Simulation summary

Ga2ZnTi5 (space group No. 12), point defect Al_Zn, 1 in 4
functional: DFT (r2SCAN)
length of lattice vector a: 5.662 Å
cell length b: 5.662 Å
cell parameter along the c axis: 8.407 Å
doped-site bond distance d_avg, averaged over the 12 nearest neighbours: 2.842 Å
lattice volume change on a per-atom basis: 0.420 %

(110)-oriented ordered In0.5Ga0.5As0.5Sb0.5 surface (space group No. 17), 17.3 Å film
functional: PBEsol+D3(BJ)
remark: doubtful: it includes the strain energy of another functional's geometry
surface formation energy: 0.76 J/m^2

thortveitite-type In2Ge2O7 (space group C2/m), Au substituting for In, 1 in 6
functional: hybrid DFT (HSE06)
computed largest spacing between adjacent energy levels near the Fermi level: 2.049 eV
computed energy separation between the highest filled and lowest empty states: 2.049 eV
observed: undoped In2Ge2O7 (C2/m): band gap 4.43 eV

Ir2HfY (space group No. 123), point defect Ti_Hf, 1 in 8
functional: DFT (r2SCAN)
DOS within ~0.4 eV of E_F: 0.598 states/eV per atom

ZrSiC2 (space group No. 156), neutral point defect V_Si, 36-atom cell
functional: DFT (r2SCAN)
average displacement of first-nearest-neighbor atoms away from the defect site: 0.395 Å
maximum host-atom displacement: 0.532 Å

ordered Mg0.5Zn0.5O (space group No. 59)
functional: rigid-ion Morse (force field)
atomic volume: 9.3 Å^3/atom

(010)-oriented PtGeS surface (space group No. 29), 11.8 Å film
functional: hybrid DFT (HSE06)
valence band maximum below the vacuum level: 5.72 eV

(010)-oriented ZnMg2Te3 surface (space group No. 9), 20.1 Å film
functional: MVS
valence band maximum below the vacuum level: 6.28 eV

ordered Sc4.5In1.5N (space group No. 164), point defect Zn_In (site 2 of 2), 1 in 6
functional: DFT (LDA)
DOS within ~0.4 eV of E_F: 0.773 states/eV per atom

SnLa2SrO6 (space group No. 14)
functional: MACE-MPA-0 (machine-learned potential)
bulk elastic modulus: 79 GPa

Zn6AuMn (space group No. 123), point defect Pd_Au, 1 in 4
functional: DFT (r2SCAN)
DOS within ~0.4 eV of E_F: 0.279 states/eV per atom
electron spin polarization in an energy window around E_F: -23.18 %
total spin moment per cell: 14.28 μ_B
largest single-site spin moment (m_max): 3.699 μ_B

AlCuSc2 (space group No. 123), neutral point defect V_Cu, 32-atom cell, from the pure elements
functional: vdW-DF3-opt1
remark: doubtful: it includes the strain energy of another functional's geometry
formation enthalpy: 1.25 eV